AgSbS16F6 (space group C2/c), at 1 GPa; PET-OMAD-S+D3(BJ) (machine-learned potential) (remark: without LO-TO splitting); highest-frequency Γ mode without LO–TO splitting 622 cm⁻¹
Ag2Zn2AlGaSe6 (space group P1); TASK; harmonic mean of the directional hole effective masses 0.949 m_0
Lu2AuCu (space group Pmc21); HSEsol; mean density of states in a window of roughly ±0.2 eV centred on E_F 0.554 states/eV per atom
C3H7PO2 (space group P-1), external pressure of 1 GPa; AK13; electron effective mass 4.18 m_0
Fe2B (space group I4/mcm), (001) plane strained biaxially by -1.2%; GGA-PBEsol; strain-induced change in total energy 4.629 meV atom⁻¹; half-trace of the in-plane stress tensor (compression negative) -7.156 GPa
C4H12F4O2S2Sn2 (space group P-1), external pressure of 1.5 GPa; r2SCAN+D3(BJ); calculated energy band gap 4.34 eV
Ag5Tl3 (space group C2/m), with the lattice vectors of Ag5Al3; HSE; mean density of states in a window of roughly ±0.2 eV centred on E_F 0.196 states/eV per atom
VPtS3Se (space group P3m1), spins ferromagnetic; HSE06+D3(BJ); maximum local spin moment 1.319 μ_B
GeCl3F3Si (space group C2/m), external pressure of 1 GPa; rVV10; electron effective mass 0.79 m_0
LiMgPtSb (space group F-43m); GGA-PBEsol; VRH Poisson's ratio 0.337; longitudinal acoustic velocity (polycrystalline average) 4.031 km/s; aggregate shear-wave velocity V_S 2.000 km/s; Debye temperature from elastic wave velocities 260.7 K
BaLi4Sb2 (space group R-3m); PET-MAD-S 1.6 (machine-learned potential); lowest optical-branch frequency at the BZ center (negative for an imaginary mode) 61.64 cm⁻¹
Bi2O3 (space group R3m); DSH; calculated lowest direct band-gap energy E_dir 4.595 eV [experiment: Bi2O3 (β, tetragonal, P-421c): band gap = 2.58 eV]
C6H8Cl2N2Pd (space group P2/c), -1% biaxial strain in the (010) plane; r²SCAN; calculated lowest direct band-gap energy E_dir 1.548 eV
Ir4ZnGa3 (space group P4/mmm); r²SCAN; calculated energy band gap 0.00 eV
CoPSe (space group P21/c); HSEsol; calculated energy band gap 0.85 eV
CaBiS2Br (space group C2/m); MACE-MPA-0 (machine-learned potential); lowest optical-branch frequency at the BZ center (negative for an imaginary mode) 33.17 cm⁻¹